1. Pt2SnS2Se4 (P3m1, trigonal), uniaxially strained by +2.4% along [1-100]: HSE06+D3(BJ) calculated Eg 0.00 eV
2. Co4Si (I4/m, tetragonal), ISPIN = 1: HSE06 calculated Eg 0.00 eV
3. Mg4SSe3 (Amm2), +1.2% biaxial strain in the (001) plane: HSE06 calculated Eg 3.59 eV
4. antifluorite Li2Se: r²SCAN calculated Eg 3.48 eV